Simulation summary

compound, case, functional, remark, energy of the proposed path's top relative to the gas-phase reactant [eV]
Si₂H₆* dissociation to 2 SiH₃* on Mo(321) pre-covered with 5.4 Si atoms/nm², surface cell area 1.11 nm², RPBE//rev-vdW-DF2, "the barrier may be far too high, as the top wasn't joined to the reactant; no saddle, as the path falls straight to the products; further bonds break past the saddle", -1.02
surface reaction RuOF₄_ads → RuOF₃_ads + F_ads on Ru(0001) with 4.9 × 10¹⁴ cm⁻² of preadsorbed C₂H₅, surface cell area 1.02 nm², optB88-vdW//rev-vdW-DF2, "the same calculation in rev-vdW-DF2 missed its lab check on clean surfaces' barriers; the layer has a lower arrangement that the search missed; the layer rearranges into a higher form than its reference, and a lower one may exist; the search may have missed a lower arrangement of the layer; the barrier may be far too high, as the top wasn't joined to the reactant; any barrier to entering the layer is left out; no saddle, as the path falls straight to the products", -4.60
Al(CH₃)₃(ads) → Al(CH₃)₂(ads) + CH₃(ads) on the Al-terminated (110) surface of Al₃Ti at a N(CH₃)₂ precoverage of 3.6 nm⁻², surface cell area 1.4 nm², optB88-vdW//rev-vdW-DF2, "the same calculation in rev-vdW-DF2 missed its lab check on clean surfaces' barriers; the layer rearranges into a higher form than its reference, and a lower one may exist; the barrier may be far too high, as the top wasn't joined to the reactant; no saddle, as the path falls straight to the products; further bonds break past the saddle", 0.37
cleavage of Si₂H₆* to 2 SiH₃* on Si-terminated NiSi₂(111) at 5.2 CH₂CHCH₂ nm⁻² precoverage, surface cell area 1.15 nm², RPBE//rev-vdW-DF2, "the layer has a lower arrangement that the search missed; the surface itself rearranges; counts from the reactant's rearranged layer; the search may have missed a lower arrangement of the layer; no saddle, and the path may rise further", 3.19
MoI₄(ad) → MoI₃(ad) + I(ad) on β-Mo₂N(001) (Mo/N-terminated), -, RPBE//rev-vdW-DF2, "the program warned about an electronic state; it probably has a faster way to split; no saddle, as the path falls straight to the products; a reactant or product has no intact minimum; further bonds break past the saddle", -3.85
RhCl3* dissociation to RhCl2* + Cl* on C2H5/Rh(111) with 5.0 C2H5 species/nm², cell cross-section 1.01 nm^2, r²SCAN+rVV10//rev-vdW-DF2, "the same calculation in rev-vdW-DF2 missed its lab check on clean surfaces' barriers; no saddle, and the path may rise further; the slab's lower magnetic state isn't used", -3.97
the reaction Ni(CH2CHCH2)(Cp)* → Ni(Cp)* + CH2CHCH2* on Ni-terminated δ-Ni2Si(100) (axes b < a < c) precovered with 22.9 Ni per nm², 1.05 nm² cell, RPBE//rev-vdW-DF2, "the barrier may be too high, as the path starts above the reactants' lowest state; the program warned about an electronic state; no saddle was found on the path", -1.39
formation of AlH(CH₃)* and CH₃* from AlH(CH₃)₂* on the Al/Co-terminated (110) facet of CoAl already carrying 17.6 Co adatoms per nm², surface cell area 0.91 nm², optB88-vdW//rev-vdW-DF2, "the same calculation in rev-vdW-DF2 missed its lab check on clean surfaces' barriers; a lower path, on which other bonds change too, may exist; no saddle, as the path falls straight to the products; a reactant or product has no intact minimum; further bonds break past the saddle", -1.43
bond-breaking step Al(C₂H₅)₂I* → Al(C₂H₅)I* + C₂H₅* on the Al/Cu-terminated (101) slab of θ-CuAl₂, -, rev-vdW-DF2, "this method missed its lab check; the barrier may be far too high, as the path may not begin at the reactant's lowest pose; no saddle was found on the path", -1.19
the reaction Cl2* → 2 Cl* on Si-terminated C49-TiSi2(021) (axes a < c < b), -, optB88-vdW//rev-vdW-DF2, "the same calculation in rev-vdW-DF2 missed its lab check; no saddle, as the path falls straight to the products; a reactant or product has no intact minimum", -0.29
Si₂H₆* → 2 SiH₃* on Si-terminated NbSi₂(101̄2) with 5.2 nm⁻² of preadsorbed I, surface cell area 1.53 nm², r²SCAN+rVV10//rev-vdW-DF2, "the same calculation in rev-vdW-DF2 missed its lab check on clean surfaces' barriers; the layer rearranges into a higher form than its reference, and a lower one may exist; any barrier to entering the layer is left out; no saddle, and the path may rise further", 1.31
the reaction Al(C2H5)3* → Al(C2H5)2* + C2H5* on Al-terminated Al3Ta(110) precovered with 17.9 Ta per nm², 1.4 nm² cell, r²SCAN+rVV10//rev-vdW-DF2, "the same calculation in rev-vdW-DF2 missed its lab check on clean surfaces' barriers; no saddle, as the path falls straight to the products", -4.17
elementary step SiH₂(CH₃)₂* + * → SiH(CH₃)₂* + H* on Pt(111), -, optB88-vdW//rev-vdW-DF2, the same calculation in rev-vdW-DF2 missed its lab check; it probably has a faster way to split; no saddle was found on the path; a reactant or product has no intact minimum, -0.48